r2SCAN meta-GGA run on BiCdClS2 [No. 12], neutral vacant bismuth site (Va(Bi)), 30-atom cell finished: theoretical E_gap (HOMO-LUMO) = 0.000 eV
r2SCAN meta-GGA run on BeCu2SiTe4 [No. 121], substitutional cadmium on the copper site (Cd(Cu)), 25% Cd finished: lattice parameter along the a axis = 5.950 Å, unit cell dimension c = 12.00 Å, average of the 4 shortest interatomic distances from the doping site = 2.776 Å, volume change per atom = 5.763 %
HSE06 hybrid DFT run on MnRh3Sc2 [No. 65] finished: electronic density of states near the Fermi level (within about 0.2 eV) = 0.256 states/eV per atom, spin polarization P close to the Fermi level = -6.22 %, largest local spin magnetic moment μ_spin = 4.330 μB
optB88-vdW run on Ba2GeMg4Sn3 [No. 115] finished: electronic density of states near the Fermi level (within about 0.4 eV) = 0.291 states/eV per atom
r²SCAN+D3(BJ)-ATM run on bismuth niobate [No. 15] finished: hole conductivity effective mass (directional harmonic mean) = 0.735 m_e
PBEsol+D3(BJ) run on Li4N6Si2Sr3 [No. 12], neutral interstitial lithium (Li(i)), 45-atom cell, from the pure elements (remark: doubtful: it includes the strain energy of another functional's geometry) finished: formation energy = 1.67 eV
r2SCAN meta-GGA run on MnFeB2 [Pmc21] finished: electronic density of states near the Fermi level (within about 0.4 eV) = 0.456 states/eV per atom, spin polarization P close to the Fermi level = -12.64 %, largest local spin magnetic moment μ_spin = 2.327 μB
DFT (PBEsol) run on Fr2LiInCl6 [Fm-3m], Si substituting for In, 1 in 4 (remark: doubtful: the moment doesn't fit the electron count, so bands are partly filled on this k-mesh) finished: cell spin magnetic moment = 0.750 μB, largest local spin magnetic moment μ_spin = 0.246 μB